DFT results

Calculations on a single Cu adatom at an Al-substituted A-type step of Cu(111), with every second edge atom replaced by Al with transition-state theory on r2SCAN+rVV10 (remark: this method missed its lab check on barriers; the added element's arrangement is assumed) yield a hopping rate per path along the step edge, at its foot, at 25 °C of 980000 s⁻¹, a hopping rate per path along the step edge, at its foot, at 100 °C of 2.1e+07 s⁻¹, a hopping rate per path along the step edge, at its foot, at 250 °C of 6.7e+08 s⁻¹ and a hopping rate per path along the step edge, at its foot, at 400 °C of 4.6e+09 s⁻¹.